Calculated properties

[DD-r2SCANH] H2InAsO5 (space group P-1): calculated width of the largest electronic gap close to E_F = 6.318 eV, calculated HOMO-LUMO gap = 6.318 eV
[LDA] ZnBF5 (space group C2/c), Ag substituting for Zn, 1 in 4: calculated width of the largest electronic gap close to E_F = 3.817 eV, calculated HOMO-LUMO gap = 0.841 eV
[HSE06] VPO4F (space group P-1), neutral antisite P on the vanadium sublattice (P_V) (site 2 of 2), 28-atom simulation cell (remark: doubtful): calculated width of the largest electronic gap close to E_F = 1.524 eV
[HSE12s] W6PCl17 (space group Imm2), neutral interstitial F atom (F_i), 24-atom simulation cell (remark: doubtful: the cells may be in different spin or electronic states, so their differences needn't come from the stated change): calculated width of the largest electronic gap close to E_F = 1.026 eV, calculated HOMO-LUMO gap = 1.026 eV
[r2SCAN+D4] PoI4 (space group P-1), Br incorporated on the I sublattice (Br_I) (2-fold site), 1 in every 24 substituted: calculated width of the largest electronic gap close to E_F = 1.781 eV, calculated HOMO-LUMO gap = 1.781 eV
[PBEsol] Ta2O5 (space group Pmmn), vanadium incorporated on the Ta sublattice, dopant: V, 12.5%: calculated width of the largest electronic gap close to E_F = 1.573 eV, calculated HOMO-LUMO gap = 1.573 eV; vs experiment: undoped Ta2O5 (phase not stated): band gap 3.9 eV
[HSE06] Zn3Se2Te (space group I-4m2), S incorporated on the Se sublattice (S_Se), 1 in every 10 substituted: calculated width of the largest electronic gap close to E_F = 2.075 eV, calculated HOMO-LUMO gap = 2.075 eV
[PBEsol] Ba2GeO4 (space group P21/m): calculated width of the largest electronic gap close to E_F = 3.960 eV, calculated HOMO-LUMO gap = 3.960 eV
[DD-r2SCANH] rhombohedral Bi2Te3 (space group R-3m), S incorporated on the Te sublattice (S_Te) (3-fold site), 1 in every 21 substituted: calculated width of the largest electronic gap close to E_F = 0.939 eV, calculated HOMO-LUMO gap = 0.939 eV; vs experiment: undoped Bi2Te3 (R-3m): band gap 0.15 eV (0 K)
[B1WC] AgAlTe2 (space group I-42d): calculated width of the largest electronic gap close to E_F = 1.989 eV, calculated HOMO-LUMO gap = 1.989 eV; vs experiment: band gap 2.2 eV (chalcopyrite)
[HISS] Te2O3F2 (space group P-1), Se substituting for O (site 3 of 3), 1 in 12: calculated width of the largest electronic gap close to E_F = 4.249 eV, calculated HOMO-LUMO gap = 4.249 eV
[HSEsol] MgO8Cl2 (space group P21/c), Se substituting for Cl, 1 in 8 (remark: doubtful: the cell isn't fully relaxed): calculated width of the largest electronic gap close to E_F = 4.455 eV, calculated HOMO-LUMO gap = 2.433 eV, net spin magnetisation per cell = 1 Bohr magnetons, maximum site-projected spin moment = 0.704 Bohr magnetons